Computed values

At the DFT (r2SCAN) level, Ba on Hf's site next to interstitial Cu in monoclinic HfO2 in P21/c (charge -1) (remark: such values missed their lab check) shows an initial-state O 1s binding-energy shift from the perfect crystal (one atom 1.7 Å from the defect's centre) of -0.33 eV, an initial-state O 1s binding-energy shift from the perfect crystal (one atom 1.8 Å from the defect's centre) of -0.11 eV, an initial-state O 1s binding-energy shift from the perfect crystal (one atom 2.4 Å from the defect's centre) of -0.69 eV, an initial-state O 1s binding-energy shift from the perfect crystal (one atom 2.7 Å from the defect's centre) of -0.61 eV, an initial-state O 1s binding-energy shift from the perfect crystal (one atom 2.8 Å from the defect's centre) of 0.17 eV and an initial-state O 1s binding-energy shift from the perfect crystal (one atom 3.2 Å from the defect's centre) of -0.64 eV.

According to DFT (r2SCAN), Nb on Zr's site next to interstitial H in monoclinic ZrO2 in P21/c (charge 0) (remark: such values missed their lab check) has an initial-state O 1s binding-energy shift from the perfect crystal (one atom 1.9 Å from the defect's centre, the lower in value of 2 sorts there) of 0.08 eV, an initial-state O 1s binding-energy shift from the perfect crystal (one atom 1.9 Å from the defect's centre, the higher in value of 2 sorts there) of 0.24 eV, an initial-state O 1s binding-energy shift from the perfect crystal (one atom 2.0 Å from the defect's centre) of 0.46 eV, an initial-state O 1s binding-energy shift from the perfect crystal (one atom 2.1 Å from the defect's centre) of 0.04 eV, an initial-state O 1s binding-energy shift from the perfect crystal (one atom 2.8 Å from the defect's centre) of 0.09 eV and an initial-state O 1s binding-energy shift from the perfect crystal (one atom 2.9 Å from the defect's centre) of -0.01 eV.

At the DFT (r2SCAN) level, La$_{Al}$-Mg$_{Al}$ in α-Al$_2$O$_3$ (charge state -1) (remark: such values missed their lab check) shows an initial-state O 1s binding-energy shift from the perfect crystal (one atom 2.9 Å from the defect's centre, the lower in value of 2 sorts there) of -1.17 eV, an initial-state O 1s binding-energy shift from the perfect crystal (one atom 2.9 Å from the defect's centre, the higher in value of 2 sorts there) of -0.86 eV, an initial-state O 1s binding-energy shift from the perfect crystal (one atom 3.4 Å from the defect's centre, the lower in value of 2 sorts there) of -0.91 eV, an initial-state O 1s binding-energy shift from the perfect crystal (one atom 3.4 Å from the defect's centre, the higher in value of 2 sorts there) of -0.70 eV, an initial-state O 1s binding-energy shift from the perfect crystal (one atom 3.5 Å from the defect's centre) of -0.76 eV and an initial-state O 1s binding-energy shift from the perfect crystal (one atom 4.0 Å from the defect's centre) of -0.73 eV.

According to DFT (r2SCAN), Ta on Hf's site next to a vacancy of O in HfZrO4 in Pc (polar orthorhombic phase, Hf and Zr in alternate (001) planes, charge -1, on the O site with 2 Hf at 2.12 to 2.24 Å and 2 Zr at 2.15 to 2.26 Å) (remark: such values missed their lab check) has an initial-state O 1s binding-energy shift from the perfect crystal (one atom 4.1 Å from the defect's centre) of -0.26 eV and an initial-state O 1s binding-energy shift from the perfect crystal (one atom 4.3 Å from the defect's centre) of -0.24 eV.